| formula | space group | method | ε2^inter(3 eV) | ε2^inter(5 eV) |
|---|---|---|---|---|
| LaRuSn3 | I4mm | r²SCAN | 14 | 9.9 |